First-principles data

When Zr substituting for Ni at the NiGe(010)/Ge(001) interface (1.55×10¹⁴/cm²) is calculated with DFT (r2SCAN) (remark: another sort of site lies lower; the Fermi level reaches a band edge; a lone dopant may differ; an idealized interface; this method failed its lab check), the change in electron barrier height upon doping is 0.01 eV.

When PtS (110) [P42/mmc] with a SrCaSn (101) [Pnma] overlayer is calculated with r2SCAN+rVV10, the W_sep is 2.43 J m-2, the minimum atom–atom distance between film and substrate is 2.51 angstrom and the interface dipole potential step ΔV is -2.64 eV.